Computed values

Q: What does r2SCAN give for N at the coherent Σ3 (112)[1-10] twin STGB of W (bcc) (interstitial, 8.13 solute atoms/nm²)?
A: The closest N-W approach is 2.07 angstrom, the Bader charge qB of the N impurity is -1.64 e and the grain boundary expansion relative to the clean boundary, measured along the boundary normal is 0.40 angstrom.